First-principles data

## reduced-density amorphous InGaZnO₄ (ρ = 5.24 g cm⁻³), O atom (bonded to 1 In and 3 Zn; 2.69 Å from the defect) at an O vacancy (charge +2; the missing O was bonded to 1 Ga and 2 Zn; nearest metals Zn at 2.1 Å, Zn at 3.1 Å, Zn at 3.3 Å, Zn at 3.4 Å and In at 3.4 Å)
HSE06 on r²SCAN geometries results
remark: such values missed their lab check; a learned potential made the glass; includes a lasting rearrangement of the glass
¹⁷O NMR quadrupolar coupling parameter C_Q: 3.54 MHz

## Ir (space group Fm-3m), freestanding 1.16 nm thick membrane with (100) surface orientation, made, thickness: 6 atomic layers, adsorbate: F (ordered, top side only), coverage: 6.7 atoms/nm²
r2SCAN results
perpendicular offset Δz of F above the highest-lying atom of the film: 1.56 angstrom
minimum distance between adsorbed F and its nearest Ir neighbor: 2.11 angstrom

## antipolar orthorhombic (Pbca) ZrO2 with Mg on 3.12% of the cation sites and compensating vacancies on 1.56% of the O sites, clamped to the polar phase's (001) plane at +3% biaxial strain, in its own lowest orientation, one quasi-random Zr31MgO63 cell
HSE06 on r²SCAN+rVV10 geometries results
remark: not checked against measurements
HOMO offset relative to the polar Pca2_1 film, with levels aligned at the anions: -0.05 eV
anion-aligned conduction band edge, with the polar Pca21 film's conduction band edge as zero: 0.04 eV

## isolated slab with 6 metal-atom layers built from bulk ferroelectric Pca21 ZrO₂ in the (001) orientation, polar axis along c, 1×2 supercell (53 Å²) with 2 OH⁻ adsorbed on the positive surface and 2 H⁺ on the negative surface, 1 Sr substituting for Zr and 1 oxygen vacancy, dopants in the outermost cation layer of the positive polar surface
one-shot HSE06 on r²SCAN+rVV10 orbitals and geometries results
remark: not checked against measurements; sensitive to the arrangement of H; the k-mesh can miss a band edge
ionisation energy of the positively polarised face: 7.79 eV
VBM depth below the vacuum level of the negative polar face: 6.30 eV
electron affinity (EA) on the face with positive polarisation charge: 2.79 eV
Eea (negatively polarised face): 1.30 eV
theoretical E_gap (counting any surface states): 5.00 eV

## AsO(OH)₂⁻(g) → AsO(OH)(g) + OH⁻(g)
ωB97M-V//ωB97X-D3(BJ) results
remark: not checked against measurements
reaction energy for dissociation at 0 K: 3.15 eV

## 4H-SiC (space group P63mc), O on C's site next to a vacancy of Si, on the hexagonal site of C and the quasi-cubic site of Si, net spin 2 μB at charge 0 and 1 μB at charge -1
HISS results
remark: from an extrapolated curve; such barriers missed their lab check, and real ones can be far lower
Eb,n (classical, CC diagram, q = 0 before capture): 0.56 eV

## the reaction Sc(C2H4)Br2* → ScBr2* + C2H4* on Al/Sc-terminated Al3Sc(111)
RPBE//rev-vdW-DF2 results
Ea from the adsorbed reactant: 0.28 eV

## a free-standing (0001) film of 10 cation layers cut from layered hexagonal (P63/mmc) ZnO, indexed on a 3.4 × 3.4 × 4.4 Å cell, bare
one-shot HSE06 on r²SCAN+rVV10 orbitals and geometries results
remark: this method missed its lab check; the k-mesh can miss a band edge
mean bulk-based ionization potential (IP) of the top and bottom surfaces: 6.69 eV

## Al(CH₂CHCH₂)(CH₃)₂* fragmentation step giving Al(CH₃)₂* + CH₂CHCH₂* on a NiAl(110) slab with an Al/Ni mixed termination
harmonic transition-state theory on r²SCAN+rVV10//rev-vdW-DF2 results
remark: the same calculation in rev-vdW-DF2 missed its lab check on barriers; the saddle has no imaginary mode on a rigid slab
decadic logarithm of the forward rate coefficient in s⁻¹ at 200 °C: 8.2
decadic logarithm of the forward rate coefficient in s⁻¹ at 300 °C: 9.1
decadic logarithm of the forward rate coefficient in s⁻¹ at 400 °C: 9.7
log10 of the reverse rate coefficient in s⁻¹ per surface site at 300 °C, for unit coverages of the reacting species: 6.7
log₁₀ of the surface reaction probability per collision from the gas phase at 300 °C: 0.0

## gaseous NH2OH, name: hydroxylamine
ωB97M-V//ωB97X-D3(BJ) results
ionisation energy (vertical): 10.62 eV
adiabatic ionisation potential (AIP): 9.06 eV

## gas-phase dissociative electron attachment e⁻ + tBuF → CH3CF(CH2)CH3⁻ (as loosely held pieces) + H, parent molecule: tert-butyl fluoride
CCSD(T)//ωB97X-D3(BJ) results
remark: not checked against measurements
thermochemical onset at 0 K: 2.48 eV

## wurtzite Zn0.67Mg0.33O with Be on 16.7% of the cation sites, stress-free, one quasi-random Zn24Mg16Be8O48 cell
r2SCAN results
remark: not checked against measurements
piezoelectric coupling coefficient kt^2: 10.4 %

## a-SiO₂ slab with 4.1 surface OH per nm², chlorotrimethylsilane adsorbed, in-plane cell area 1.45 nm²
transition-state theory on ωB97M-V//r²SCAN+rVV10 results
remark: not checked against measurements; one patch of a glass that a learned potential made; the slab has a lower form
Arrhenius Ea for molecular desorption at 250 °C: 0.76 eV
log10 of the molecular desorption rate constant in s⁻¹ at 150 °C: 7.1
log10 of the molecular desorption rate constant in s⁻¹ at 250 °C: 8.9
log10 of the molecular desorption rate constant in s⁻¹ at 350 °C: 10.1
log10 of the molecular desorption rate constant in s⁻¹ at 450 °C: 10.9

## H/Si(001)-(2×1) surface subjected to +1.5% in-plane biaxial strain, neutral Sn atom on Si's site, A_cell = 2.44 nm²
r²SCAN+rVV10 results
change in the cell's outward dipole (with Sn in the top atomic layer, from the slab with Sn in the ninth atomic layer): 0.02 e Å
change in the cell's outward dipole (with Sn in the second atomic layer, from the slab with Sn in the ninth atomic layer): 0.01 e Å
change in the cell's outward dipole (with Sn in the third atomic layer (between the dimer rows), from the slab with Sn in the ninth atomic layer): 0.01 e Å
change in the cell's outward dipole (with Sn in the third atomic layer (under a dimer row), from the slab with Sn in the ninth atomic layer): -0.02 e Å
change in the cell's outward dipole (with Sn in the fourth atomic layer (between the dimer rows), from the slab with Sn in the ninth atomic layer): 0.00 e Å
change in the cell's outward dipole (with Sn in the fourth atomic layer (under a dimer row), from the slab with Sn in the ninth atomic layer): -0.01 e Å

## reaction Ti(CH3CH(CH3)O)(CH3C(CH3)O)* → Ti(CH3CH(CH3)O)* + CH3C(CH3)O* on Si-terminated C54-TiSi2(111)
harmonic transition-state theory on optB88-vdW//rev-vdW-DF2 results
remark: the same calculation in rev-vdW-DF2 missed its lab check on barriers; the barrier may be too low, as DFT didn't follow the whole path
decadic logarithm of the forward rate coefficient in s⁻¹ at 200 °C: 4.6
decadic logarithm of the forward rate coefficient in s⁻¹ at 300 °C: 6.2
decadic logarithm of the forward rate coefficient in s⁻¹ at 400 °C: 7.3
log10 of the reverse rate coefficient in s⁻¹ per surface site at 300 °C, for unit coverages of the reacting species: 8.3

## gas-phase dissociative ionization e⁻ + Zn(NHMe)2 → Zn(NHMe) + NHMe⁺ (rearranged) + 2 e⁻
r²SCAN-D4//ωB97X-D3(BJ) results
remark: not checked against measurements
thermochemical onset at 0 K: 9.21 eV

## alpha-Al₂O₃, nearest-neighbor Va_{Al}–C_{Al} pair, charge +1, spin 3/2, about C1 symmetry, nucleus: O with 3 Al at 1.87 to 1.94 Å, 5.13 Å from the atom with the most spin, mean of 2 alike
HSE06 results
remark: a state with opposed spins is lower; the ground state is unsure
Fermi contact hyperfine coupling a_iso of ¹⁷O: -16.3 MHz
¹⁷O dipolar hyperfine coupling T (A∥ = a_iso + 2T): -40.3 MHz
electric quadrupole interaction constant eQV_zz/h of O-17: -13.1 MHz
asymmetry parameter η: 0.20
local spin population from Voronoi analysis: 0.779 electrons
PAW-sphere s spin population of the atom: 0.012 electrons

## amorphous phase of In-Ga-Zn-O with 4:2:3 cation stoichiometry, O atom (of those within 4 Å) whose 1s level changes most at an O vacancy (charge +2)
HSE06 ΔSCF on r²SCAN geometries results
remark: not checked against measurements; a learned potential made the glass; without the cell's charged background, about 0.2 eV higher per unit of positive charge; some sites aren't minima in HSE06; some sites include a lasting rearrangement of the glass
mean O 1s core-level binding-energy shift over 21 sites (relative to the O mean in the defect-free film): 0.49 eV
lowest of 21 site-resolved oxygen 1s binding-energy shifts, with the oxygen mean in the defect-free film taken as zero: -1.03 eV
O 1s core-level binding energy shift relative to the O average in the defect-free film (maximum over 21 sites): 1.54 eV
average O 1s chemical shift for oxygen bonded to 2 In, 1 Ga and 1 Zn (3 sites, relative to the mean oxygen binding energy in the defect-free film): 0.84 eV
O 1s core-level shift (CLS) from the mean O 1s binding energy of the defect-free film, averaged over the 3 sites with 3 In and 1 Zn nearest neighbours: 0.15 eV

## a-Si₂N₂O with NH₂, OH and NH surface densities of 1.7, 3.4 and 3.4 nm⁻², reaction O-H* + BCl3 → O-BCl2* + HCl, 1.18 nm² periodic slab, gas held at 10 Pa
transition-state theory on r²SCAN+rVV10 results
remark: this method missed its lab check on sticking probabilities; a lower path may exist; a proton moves first, over the path's highest saddle; includes a surface proton's move; its edge-sharing tetrahedra may be unusually reactive; one patch of a glass that a learned potential made; the adsorbed by-product has given its proton to another atom; the slab has a lower form
log10 of net reaction events per site per second at 150 °C, disregarding competing reactions: 4.4
log10 of net reaction events per site per second at 250 °C, disregarding competing reactions: 4.3
log10 of net reaction events per site per second at 350 °C, disregarding competing reactions: 4.3
log10 of net reaction events per site per second at 450 °C, disregarding competing reactions: 4.2

## 2H-MoS2 (space group P63/mmc), Hf on Mo's site, with the pure elements as reservoirs
r²SCAN+rVV10 with HSE06 band edges results
remark: not checked against measurements
formation energy (EF = Eg/2): -1.11 eV
most stable charge state with the Fermi level at midgap: -1 e

## AlMe2Cl adsorbed on chlorinated rutile TiO2(110), with 2.6 terminal Cl and 2.6 bridging Cl per nm², associative (non-dissociative) adsorption at 0.87 nm⁻²
rev-vdW-DF2//r²SCAN+rVV10 results
remark: not checked against measurements; depends on the slab's thickness; counts from the monomer, though the vapour can be largely dimers; at best metastable, as a reacted form is lower in r2SCAN+rVV10
E_ads (negative for stable adsorption): -1.45 eV

## Ta adatom on free-standing O-doped 1H-MoS₂ monolayer (one upper-face S replaced by O)
rev-vdW-DF2 on r²SCAN+rVV10 geometries results
remark: not checked against measurements; a trap on the path costs more to leave; from below, a trap on the path costs more to leave
Ea for penetration of the sheet from above, from the landing site: 2.24 eV
through-sheet diffusion barrier from below, starting at the landing site: 1.22 eV

## amorphous indium-zinc oxide (1:5 In:Zn), Zn atom (bonded to 3 O and 1 H; to 4 O without the defect; 1.72 Å from the defect) at an O vacancy holding one H (charge +1; as H on metal; the missing O was bonded to 4 Zn; nearest metals Zn at 1.9 Å, Zn at 2.0 Å, Zn at 2.0 Å, Zn at 2.8 Å and Zn at 3.1 Å)
r2SCAN results
remark: not checked against measurements; a learned potential made the glass; without the cell's charged background, about 0.2 eV higher per unit of positive charge; with the core hole its sign may differ
initial-state zinc 1s core-electron binding energy minus its mean value in the film without defects: 0.74 eV
Zn 1s BE shift (initial state only, same atom, defective minus pristine): 0.49 eV

## cubic In₂O₃, Nᵢ center, charge +2, C1 symmetry, local vibrational mode: the highest of 3
HSE06 at r²SCAN's lattice results
remark: its lab check passed, but had no case like this
harmonic frequency ω: 1218 1/cm